When the (010) surface of AlAg4Au (No. 65) (18.8 Å thin film) is calculated with EAM (force field), the surface energy is 0.87 J/m².
When the (010) surface of GaIn2Mg3 (No. 65) (6.8 Å thin film) is calculated with DFT-PBEsol, the surface energy is 0.73 J/m².
We ran r2SCAN+D3(BJ) on the (010) surface of Bi3AsS3 (No. 11) (8.2 Å thin film) and found that its surface energy is 0.41 J/m².
We ran DFT (r2SCAN) on the (100) surface of NbNaK2Se4 (No. 121) (12.0 Å thin film) and found that its surface energy is 0.21 J/m².
We ran EAM (force field) on the (001) surface of Mo4W2TaTi2 (No. 12) (6.7 Å thin film) and found that its surface energy is 1.71 J/m².
When the (10-10) surface of ScNiSn (P-62m) (6.2 Å film) is calculated with MACE-MPA-0 (machine-learned potential), the surface energy is 1.36 J/m².
When the (100) surface of GaAg3Sr (No. 107) (4.7 Å thin film) is calculated with MACE-MPA-0 (machine-learned potential), the surface energy is 0.62 J/m².
We ran HSEsol on the (111) surface of Ni2As (No. 225) (12.5 Å thin film) (remark: doubtful: it includes the strain energy of another functional's geometry) and found that its surface energy is 0.92 J/m².
We ran DFT-PBEsol on the (100) surface of Zn2MgSSe2 (No. 119) (9.9 Å thin film) and found that its surface energy is 0.45 J/m².
We ran DFT (r2SCAN) on the (100) surface of Ca2CdAsBi (Cmc21) (6.7 Å film) and found that its surface energy is 0.76 J/m².
We ran r2SCAN+rVV10 on the (11-20) surface of Al2InNAs2 (No. 156) (3.9 Å thin film) and found that its surface energy is 0.70 J/m².
When the (100) surface of SnCd3Se4 (No. 121) (9.4 Å thin film) is calculated with hybrid DFT (HSE06), the surface energy is 0.59 J/m².
When the (100) surface of BaI4 (No. 2) (11.5 Å thin film) is calculated with optB88-vdW (remark: doubtful: it includes the strain energy of another functional's geometry), the surface energy is 0.28 J/m².
When the (100) surface of Nb2Fe (I4/mcm) (6.0 Å film) is calculated with MEAM (force field), the surface energy is 2.02 J/m².
When the (100) surface of Hg2CuBS4 (No. 82) (13.6 Å thin film) is calculated with r2SCAN+rVV10, the surface energy is 0.79 J/m².
When the (11-20) surface of AlGa3N2P2 (No. 160) (5.3 Å thin film) is calculated with PET-OMAD-S (machine-learned potential), the surface energy is 0.82 J/m².
When the (11-20) surface of Nb3TiC3 (No. 160) (6.2 Å thin film) is calculated with HSEsol (remark: doubtful: it includes the strain energy of another functional's geometry), the surface energy is 3.53 J/m².
When the (101) surface of SrMg4 (I4/m) (12.8 Å film) is calculated with vdW-DF-cx (remark: doubtful: it includes the strain energy of another functional's geometry), the surface energy is 0.95 J/m².
We ran mBEEF on the (10-10) surface of TaCo (P63/mmc) (8.6 Å film) (remark: doubtful: it includes the strain energy of another functional's geometry) and found that its surface energy is 2.87 J/m².
We ran MACE-MPA-0 (machine-learned potential) on the (110) surface of molybdenum dioxide (MoO2) (No. 225) (8.7 Å thin film) and found that its surface energy is 1.18 J/m².
We ran DFT-PBEsol on the (010) surface of AlCu5Pt6 (No. 65) (11.7 Å thin film) and found that its surface energy is 2.10 J/m².
We ran PET-OMat-S (machine-learned potential) on the (100) surface of Cu2SrSiS4 (No. 121) (12.3 Å thin film) and found that its surface energy is 0.32 J/m².
When the (010) surface of Ta3W2Mo (Cmmm) (6.8 Å film) is calculated with PET-OMAD-S (machine-learned potential), the surface energy is 3.02 J/m².
When the (001) surface of AlSiP3 (No. 62) (6.1 Å thin film) is calculated with DFT (r2SCAN), the surface energy is 0.48 J/m².